Relaxed structures from a DFT study of the aqueous cleavage of the Si-Ge bond of SiF3-Ge(SiH3)3 (a cluster model of SiGe) by water; 3 further explicit waters

They can include metastable forms and fragments. Learned potentials proposed many of the starting structures.

The reactants' complex (3 F, 1 Ge, 17 H, 4 O and 4 Si atoms, singlet), relaxed in B3LYP-D4 in a continuum of water:
29
pbc="F F F"
F 0.323 -2.094 1.414
Si 0.742 -1.545 -0.037
F 1.483 -2.844 -0.664
F 1.981 -0.544 0.165
Ge -1.004 -0.94 -1.515
Si -3.044 -1.378 -0.346
Si -0.789 1.365 -2.11
Si -0.752 -2.372 -3.418
O -0.237 0.657 1.275
O 1.196 0.214 3.589
O 1.261 2.869 0.798
O 3.061 2.018 2.685
H -4.193 -1.131 -1.252
H -3.075 -2.791 0.111
H -3.145 -0.479 0.832
H -1.554 2.214 -1.164
H -1.33 1.554 -3.48
H 0.639 1.766 -2.092
H 0.575 -2.149 -4.047
H -1.815 -2.065 -4.409
H -0.863 -3.795 -3.009
H -1.17 0.892 1.387
H 0.232 1.501 1.045
H 0.61 0.288 2.797
H 1.499 -0.706 3.593
H 1.978 2.644 1.442
H 1.683 2.839 -0.074
H 2.457 1.352 3.098
H 3.251 2.661 3.385

The products' complex (3 F, 1 Ge, 17 H, 4 O and 4 Si atoms, singlet), relaxed in B3LYP-D4 in a continuum of water:
29
pbc="F F F"
F -1.727 3.774 -1.995
Si -0.791 2.695 -1.193
F -2.141 1.666 -1.036
F 0.563 3.711 -1.412
Ge 0.474 -0.83 1.24
Si 0.624 -0.311 3.568
Si 0.348 -3.191 0.892
Si 2.367 0.067 0.088
O -2.724 -0.978 -1.213
O -0.692 2.798 0.461
O -0.034 1.498 -2.115
O -0.611 -0.911 -2.557
H -0.557 -0.838 4.303
H 1.849 -0.917 4.151
H 0.685 1.161 3.772
H 1.559 -3.864 1.429
H -0.848 -3.763 1.565
H 0.253 -3.484 -0.564
H 3.608 -0.431 0.737
H 2.374 1.551 0.14
H 2.382 -0.364 -1.334
H -2.614 -1.445 -0.368
H 0.088 -1.487 -2.197
H -0.819 -0.202 0.691
H 0.042 3.345 0.776
H -0.338 0.082 -2.379
H 0.83 1.753 -2.474
H -1.484 -1.061 -1.991
H -2.667 -0.023 -0.987

An intermediate (3 F, 1 Ge, 17 H, 4 O and 4 Si atoms, singlet), relaxed in B3LYP-D4 in a continuum of water:
29
pbc="F F F"
F 0.807 -3.527 -0.19
Si 0.07 -2.057 -0.205
F 1.395 -1.441 -1.146
F -1.249 -2.703 0.685
Ge 0.493 -0.428 1.499
Si -0.721 1.561 0.962
Si -0.28 -1.193 3.625
Si 2.805 0.158 1.612
O -2.656 1.936 -2.464
O 1.584 0.968 -2.378
O -0.939 -1.772 -1.536
O -0.777 0.274 -3.086
H -0.742 2.509 2.108
H -2.13 1.237 0.608
H -0.105 2.256 -0.199
H 0.144 -0.274 4.716
H -1.765 -1.277 3.648
H 0.263 -2.544 3.93
H 3.218 0.899 0.391
H 3.088 1.022 2.79
H 3.655 -1.058 1.724
H -3.024 1.727 -1.589
H -2.324 2.845 -2.38
H 1.698 0.157 -1.835
H 1.584 1.7 -1.741
H -0.873 -0.553 -2.49
H -1.862 -2.031 -1.39
H 0.143 0.666 -2.849
H -1.501 0.943 -2.82

The products' complex (3 F, 1 Ge, 17 H, 4 O and 4 Si atoms, singlet), relaxed in B3LYP-D4 in a continuum of water:
29
pbc="F F F"
F -0.234 -4.34 -0.543
Si 0.037 -3.628 0.851
F -0.72 -4.506 1.942
F 1.585 -3.807 1.166
Ge 0.492 0.992 -1.253
Si 2.127 -0.738 -1.028
Si 1.143 2.879 0.063
Si 0.286 1.631 -3.548
O -0.018 -0.254 2.417
O -0.448 -2.128 0.792
O -3.143 -1.039 0.583
O -2.194 1.316 1.894
H 2.491 -0.943 0.397
H 3.355 -0.344 -1.768
H 1.639 -2.024 -1.59
H 2.38 3.485 -0.494
H 1.413 2.463 1.465
H 0.074 3.912 0.077
H -0.733 2.702 -3.709
H -0.115 0.472 -4.389
H 1.589 2.144 -4.047
H -0.743 0.398 2.253
H 0.809 0.217 2.227
H -0.229 -1.371 1.467
H -2.093 2.073 1.294
H -0.878 0.487 -0.756
H -2.294 -1.517 0.547
H -2.909 -0.198 1.026
H -2.671 1.666 2.664

An intermediate (3 F, 1 Ge, 17 H, 4 O and 4 Si atoms, singlet), relaxed in B3LYP-D4 in a continuum of water:
29
pbc="F F F"
F 2.432 -1.822 1.425
Si 1.207 -2.816 1.251
F 1.135 -3.239 -0.276
F 1.6 -4.137 2.045
Ge 0.071 0.348 -1.525
Si 2.246 -0.286 -2.337
Si 0.809 1.915 0.151
Si -0.421 1.985 -3.222
O -0.584 -0.229 3.211
O -0.175 -2.203 1.731
O -2.084 -1.269 0.121
O -2.728 0.699 1.695
H 3.063 -0.988 -1.304
H 3.103 0.842 -2.82
H 2.161 -1.234 -3.49
H 1.409 1.228 1.338
H -0.343 2.698 0.7
H 1.82 2.94 -0.259
H -1.637 2.788 -2.886
H -0.72 1.354 -4.545
H 0.652 2.99 -3.502
H -1.347 0.205 2.762
H 0.148 0.406 3.144
H -0.286 -1.388 2.386
H -2.59 1.566 1.278
H -1.436 -0.796 -0.566
H -1.453 -1.776 0.709
H -2.431 -0.508 0.705
H -3.619 0.73 2.081

An intermediate (3 F, 1 Ge, 17 H, 4 O and 4 Si atoms, singlet), relaxed in B3LYP-D4 in a continuum of water:
29
pbc="F F F"
F -1.817 -0.518 -1.771
Si -0.197 -1.024 -1.637
F 1.465 -1.392 -1.609
F -0.399 -2.016 -2.927
Ge -0.463 -1.666 0.647
Si 0.802 -3.619 1.182
Si -2.761 -1.935 1.23
Si 0.443 0.154 1.912
O 0.258 0.61 -2.034
O -1.161 2.657 -1.605
O 0.905 3.688 -0.1
O 2.412 1.711 -1.296
H 2.257 -3.361 1.014
H 0.424 -4.754 0.299
H 0.564 -4.033 2.591
H -3.484 -0.642 1.106
H -2.909 -2.414 2.63
H -3.418 -2.924 0.334
H -0.266 1.419 1.584
H 0.319 -0.081 3.375
H 1.883 0.336 1.589
H 1.197 0.969 -1.773
H -0.414 1.39 -1.898
H -0.519 3.13 -1.02
H -1.94 2.486 -1.053
H 0.779 3.557 0.854
H 1.161 4.619 -0.198
H 1.998 2.462 -0.806
H 2.88 1.192 -0.623
